4H-SiC, Ir replacing Si, 4H polytype, charge 0, spin 1/2, on the hexagonal site of Si, about Cs symmetry, nucleus: Si with 4 C at 1.88 to 1.89 Å, 3.11 Å from the atom with the most spin / HSE (remark: the isotropic part lacks core polarization) / isotropic ²⁹Si hyperfine coupling a: -28.5 MHz / axial ²⁹Si hyperfine coupling b (A∥ = a + 2b): -1.50 MHz